First-principles data

HSE06 hybrid DFT predicts that Cd5Hg3Se2Te6 (space group Pmm2) has a calculated width of the largest electronic gap close to EF of 0.674 eV and a calculated energy gap between occupied and unoccupied states of 0.674 eV. HSE06 hybrid DFT predicts that a molybdenum-for-titanium substitution (Mo_Ti) in TiCu4 intermetallic (space group I4/m) (1 of 6 replaced) has an average DOS within approximately ±0.4 eV of the Fermi level of 0.419 states/eV per atom. rVV10 predicts that the hafnium titanium selenide Hf2TiSe6 (space group P-31m) (remark: without LO-TO splitting) has a maximum zone-center phonon frequency (no LO-TO splitting) of 230 cm^-1. DFT-LDA predicts that the vanadium iridium carbide V2IrC (space group P63/mmc) has an average DOS within approximately ±0.4 eV of the Fermi level of 0.634 states/eV per atom.